At the r²SCAN+D3(BJ)-ATM level, the (100) surface of K2CdGeO4 in I-4 (8.8 Å film) shows a conduction band minimum below the vacuum level of 3.3 eV.

At the DFT (r2SCAN) level, Ga2B5N6As in Cm shows a computed widest band gap in the vicinity of the Fermi level of 0.654 eV and a computed gap between the highest occupied and lowest unoccupied levels of 0.654 eV.

According to hybrid DFT (HSE06), S substituting for N (next to 4 Hf) in LaCuHf2N4 in Cmcm (1 in 16) has a computed widest band gap in the vicinity of the Fermi level of 0.796 eV and a computed gap between the highest occupied and lowest unoccupied levels of 0.000 eV.

At the hybrid DFT (HSE06) level, the (100) surface of CrB-type YGe (10.6 Å film) (remark: doubtful: it includes the strain energy of another functional's geometry) shows a surface energy σ of 1.6 J/m^2.

At the PET-OMat-S (machine-learned potential) level, a neutral In vacancy (site 2 of 4) in In6P5As in Pmm2 (24-atom cell, from the pure elements) shows an energy of formation of 4.0 eV.

According to r²SCAN+D3(BJ)+SOC, the (110) surface of Pt3Ag2 in I4/mmm (3.9 Å film) (remark: doubtful) has a density of states within about 0.2 eV of the Fermi energy of 1.026 states/eV per atom.

According to SCAN+rVV10, a (001) film of BaRhIn2 (about 8 Å thick, with Ga for the outermost In) has a work function Φ of 3.7 eV.

According to hybrid DFT (HSE06), the (10-10) surface of IrGa2 in P-62m (18.4 Å film) has a density of states within about 0.2 eV of the Fermi energy of 0.277 states/eV per atom.